## S at the coherent Σ3 (112)[1-10] twin STGB of W (bcc), substitutional solute on the W site, 8.13 atoms nm⁻²
PBEsol + Landauer transport results
remark: the same calculation in r2SCAN missed its lab check on pure metals' clean boundaries; the solute changed the boundary's structure; may not be converged
solute contribution to the specific grain boundary resistance: 1.14 fΩ m²
areal resistance: 2.11 fΩ m²
average probability of electron reflection: 66.0 %
Landauer conductance per unit area: 0.3131 ×10¹⁵ S/m²